Computed values

[r2SCAN+rVV10] BaIn₂Ge₂As₂ in R3̄m: G-modulus = 35 GPa, modulus of elasticity = 87 GPa
[r²SCAN] D03 Fe₃Ni: G-modulus = 91 GPa, modulus of elasticity = 235 GPa
[r2SCAN+rVV10] K₃Mn₅Al₂TiO₁₆ in P1̄: G-modulus = 38 GPa, modulus of elasticity = 101 GPa
[r²SCAN] ordered TiGe₀.₂₅Si₁.₇₅ in P1̄: G-modulus = 111 GPa, modulus of elasticity = 259 GPa
[r2SCAN+rVV10] Hg₂IF in P4̄2₁m: G-modulus = 5 GPa, modulus of elasticity = 13 GPa
[r²SCAN] MnPdGa in P6₃/mmc: G-modulus = 48 GPa, modulus of elasticity = 128 GPa
[r2SCAN+U+rVV10] Cr₄OF₁₄ in C2/m: G-modulus = 34 GPa, modulus of elasticity = 80 GPa
[r²SCAN] Mn₂Ni₄Al₃ in I4/mmm: G-modulus = 66 GPa, modulus of elasticity = 171 GPa